{"formula": "thortveitite-type Cd2As2O7", "sg": "C2/m", "case": "(110) surface", "xc": "G₀W₀@r2SCAN, with the vacuum from r2SCAN", "remark": "edges about 0.5 eV deeper on a face of like energy", "depth of the G0W0 conduction band minimum below the vacuum level at the most stable surface [eV]": 4.24, "ionisation potential of the most stable crystal face from one-shot GW [eV]": 8.66}
{"formula": "monoclinic Ra3V4O13", "sg": "#15", "case": "(100) surface", "xc": "G₀W₀@r2SCAN, with the vacuum from r2SCAN", "remark": "about 2.1 eV more on a face of like energy", "depth of the G0W0 conduction band minimum below the vacuum level at the most stable surface [eV]": 1.39, "ionisation potential of the most stable crystal face from one-shot GW [eV]": 6.90}
{"formula": "TiGeO4", "sg": "Cmmm", "case": "(100) surface", "xc": "G₀W₀@r2SCAN, with the vacuum from r2SCAN", "depth of the G0W0 conduction band minimum below the vacuum level at the most stable surface [eV]": 5.52, "ionisation potential of the most stable crystal face from one-shot GW [eV]": 8.71}
{"formula": "alpha-ZnP2O6", "sg": "C2/c", "case": "(110) surface", "xc": "band alignment in G0W0 (on r2SCAN's bands)", "depth of the G0W0 conduction band minimum below the vacuum level at the most stable surface [eV]": 1.59}
{"formula": "orthorhombic BaGeO3", "sg": "#19", "case": "(001) surface", "xc": "G₀W₀@r2SCAN, with the vacuum from r2SCAN", "depth of the G0W0 conduction band minimum below the vacuum level at the most stable surface [eV]": 0.89, "ionisation potential of the most stable crystal face from one-shot GW [eV]": 7.36}
{"formula": "cubic Sc2O3", "sg": "Ia-3", "case": "(111) surface", "xc": "G₀W₀@r2SCAN, with the vacuum from r2SCAN", "depth of the G0W0 conduction band minimum below the vacuum level at the most stable surface [eV]": 1.42, "ionisation potential of the most stable crystal face from one-shot GW [eV]": 7.91}
{"formula": "LuAlO3 perovskite", "case": "(100) surface", "xc": "G₀W₀@r2SCAN, with the vacuum from r2SCAN", "remark": "about 0.6 eV less on a face of like energy", "depth of the G0W0 conduction band minimum below the vacuum level at the most stable surface [eV]": -0.15, "ionisation potential of the most stable crystal face from one-shot GW [eV]": 8.60}